At the DFT (r2SCAN) level, Hg4 Mg1 Te6 Zn1 (Cm) shows a volume of 34 Å³/atom.